r2SCAN meta-GGA predicts that AgTi$_3$ (100) in P4/nmm (film 8.6 angstroms in thickness) has a specific surface energy of 1.89 J m⁻².
GGA-PBEsol predicts that ordered Mg$_{0.5}$Hg$_{0.5}$Se (110) in I$\bar{4}$2d (film 10.6 angstroms in thickness) has a specific surface energy of 0.34 J m⁻².
GGA-PBEsol predicts that MgBaAsF (100) in P4/nmm (film 6.5 angstroms in thickness) has a specific surface energy of 0.82 J m⁻².
HSE06 hybrid DFT gives Ag$_4$PdCa$_5$ (110) in P4/mmm (film 7.6 angstroms in thickness) (remark: doubtful: it includes the strain energy of another functional's geometry) a specific surface energy of 0.60 J m⁻².
WC gives Ni$_2$CaP$_4$ (010) in Fddd (film 4.6 angstroms in thickness) (remark: doubtful: it includes the strain energy of another functional's geometry) a specific surface energy of 1.18 J m⁻².
SCAN predicts that ordered In$_{0.2}$Al$_{0.8}$As$_{0.6}$Sb$_{0.4}$ (010) in Cm (film 8.4 angstroms in thickness) (remark: doubtful: it includes the strain energy of another functional's geometry) has a specific surface energy of 0.67 J m⁻².
SG4 predicts that the (001) surface of Nb2W2Mo3 in C2/m (7.0 Å film) (remark: doubtful: it includes the strain energy of another functional's geometry) has a specific surface energy of 3.75 J m⁻².
GGA-PBEsol predicts that Ir$_5$Ti$_4$Sc (101) in P4/mmm (film 8.7 angstroms in thickness) has a specific surface energy of 2.66 J m⁻².
optPBE-vdW predicts that ruthenium dinitride (001) in Pnnm (film 4.0 angstroms in thickness) has a specific surface energy of 1.75 J m⁻².
r2SCAN meta-GGA predicts that the (11-20) surface of Ba2AuSi in R3m (6.7 Å film) has a specific surface energy of 0.53 J m⁻².
GGA-PBEsol gives the (010) surface of Cd2ZnS2Te in Cm (8.3 Å film) a specific surface energy of 0.31 J m⁻².
HSE12 predicts that the (100) surface of Ta5Mo in C2/m (14.7 Å film) (remark: doubtful: it includes the strain energy of another functional's geometry) has a specific surface energy of 2.66 J m⁻².
optB86b-vdW gives the (001) surface of Ti2Rh in I4/mmm (19.4 Å film) (remark: doubtful: it includes the strain energy of another functional's geometry) a specific surface energy of 2.92 J m⁻².
HISS gives ordered Cd$_{0.5}$Hg$_{0.5}$S (100) in P$\bar{4}$m2 (film 14.5 angstroms in thickness) (remark: doubtful: it includes the strain energy of another functional's geometry) a specific surface energy of 0.35 J m⁻².
HSEsol gives InNb$_4$C$_2$Se (11$\bar{2}$0) in P$\bar{6}$m2 (film 8.1 angstroms in thickness) (remark: doubtful: it includes the strain energy of another functional's geometry) a specific surface energy of 2.33 J m⁻².
SevenNet-0 (machine-learned potential) gives bismuth pyrotitanate (110) in C2/m (film 16.7 angstroms in thickness) a specific surface energy of 0.43 J m⁻².